{"compound": "hexagonal TlPbGeO3F", "space_group": "P-6m2", "system": "pressurized to 10 GPa", "method": "PET-OMAD-S (machine-learned potential)", "volume [Å³/atom]": 16.8}
{"compound": "hexagonal NbAu2", "space_group": "P6/mmm", "system": "(11-20) biaxial strain, ε = -1.5%", "method": "PET-MAD-S 1.6 (machine-learned potential)", "E(ε) − E(0) [meV per atom]": 7.062, "average in-plane normal stress (+ tensile, − compressive) [GPa]": -4.460}
{"compound": "monoclinic ordered K2PtTe1.5Se0.5", "space_group": "Cm", "system": "(100) biaxial strain, ε = +1.6%", "method": "PBEsol", "volume [Å³/atom]": 31.1}
{"compound": "MnFe8Co3Pd4", "space_group": "P4mm", "method": "PBEsol", "S-wave velocity of the polycrystalline material [km/s]": 2.922, "θD from elastic constants [K]": 425.3}
{"compound": "Ca4Hf3TiO11", "space_group": "Pm", "method": "PBEsol", "volume [Å³/atom]": 13.1}
{"compound": "cubic Ba2SrIrSe6", "space_group": "Fm-3m", "method": "LDA", "remark": "doubtful: a missing or small moment may come from starting with too little spin, or none", "average DOS within approximately ±0.2 eV of the Fermi level [states/eV per atom]": 1.342}
{"compound": "monoclinic Mn3Fe3Pt2Ni4", "space_group": "P2/m", "method": "PBEsol", "magnetization M [Bohr magnetons per atom]": 1.83}
{"compound": "monoclinic Ag9Cu3Sn4", "space_group": "Pm", "method": "r2SCAN", "calculated energy band gap [eV]": 0.00}
{"compound": "tetragonal Sc2MoO6", "space_group": "I-42m", "method": "r2SCAN", "directionally averaged hole effective mass (harmonic mean) [mₑ]": 1.891}
{"compound": "MgAu2SiTe4", "space_group": "I-42m", "method": "PBE0", "calculated Eg (direct) [eV]": 1.289}
{"compound": "monoclinic AgAlSe2O8", "space_group": "C2/m", "method": "HSE06", "calculated energy band gap [eV]": 3.88}
{"compound": "triclinic ordered Zn0.4Cd0.6Se0.1S0.1Te0.8", "space_group": "P1", "system": "(001) biaxial strain, ε = -0.5%", "method": "Stillinger-Weber (force field)", "E(ε) − E(0) [meV per atom]": 0.384, "average in-plane normal stress (+ tensile, − compressive) [GPa]": -0.418}
{"compound": "monoclinic C18H16S2", "space_group": "P2_1/c", "method": "HSEsol", "calculated energy band gap [eV]": 3.42}
{"compound": "tetragonal CaB2S4", "space_group": "I4/m", "method": "PET-MAD-S 1.6 (machine-learned potential)", "minimum optical phonon frequency ω_min at the Γ point (imaginary modes negative) [cm-1]": -109.6}
{"compound": "rhombohedral Sc3O", "space_group": "R-3c", "method": "PBEsol", "volume [Å³/atom]": 17.2}
{"compound": "Mg4SSe2Te", "space_group": "Ama2", "method": "r2SCAN", "volume [Å³/atom]": 26.9}
{"compound": "monoclinic Ag4Au5Zn", "space_group": "P2/m", "system": "-0.5% strain applied along the [100] axis", "method": "PET-MAD-S 1.6 (machine-learned potential)", "volume [Å³/atom]": 17.3}
{"compound": "orthorhombic ordered SrSe0.25Te0.75", "space_group": "Cmmm", "method": "PET-MAD-S 1.6 (machine-learned potential)", "volume [Å³/atom]": 35.7}
{"compound": "tetragonal Co4N3", "space_group": "I4/mmm", "method": "PBEsol", "average DOS within approximately ±0.2 eV of the Fermi level [states/eV per atom]": 0.953}
{"compound": "orthorhombic Ir5Au", "space_group": "Cmmm", "system": "(100) biaxial strain, ε = -1%", "method": "r2SCAN", "volume [Å³/atom]": 14.6}
{"compound": "cubic Mn4Ir3PtSn4", "space_group": "P-43m", "system": "noncoplanar tetrahedral spin state", "method": "HSE06", "calculated energy band gap [eV]": 0.00}
{"compound": "orthorhombic ScNbRu", "space_group": "Pmmm", "method": "r2SCAN", "volume [Å³/atom]": 17.3}
{"compound": "tetragonal WCrPd4", "space_group": "P4/mmm", "method": "WC", "remark": "not the ground state; doubtful", "average DOS within approximately ±0.2 eV of the Fermi level [states/eV per atom]": 0.959}
{"compound": "monoclinic ZrTaV4", "space_group": "Cm", "method": "r2SCAN", "average DOS within approximately ±0.4 eV of the Fermi level [states/eV per atom]": 1.501}